r2SCAN+rVV10 gives a substrate-free Hf0.5Zr0.5O2 film with a thickness of 6 cation layers, cut parallel to the (100) plane of the polar Pca21 crystal (c-axis polarization, plane-by-plane Hf/Zr alternation, top and bottom each with 2 × (2 F in place of one O) per 26 Å² cell) (remark: not checked against measurements) a mean bond length of F bound to 1 cation (at the polarization's positive face) of 1.90 Å, a mean Bader charge of F bound to 1 cation (at the polarization's positive face) of -0.67 e, a mean bond length of F bound to 2 cations (at the polarization's positive face) of 2.09 Å, a mean Bader charge of F bound to 2 cations (at the polarization's positive face) of -0.73 e, a mean bond length of O bound to 3 cations (at the polarization's positive face) of 2.12 Å and a mean Bader charge of O bound to 3 cations (at the polarization's positive face) of -1.33 e.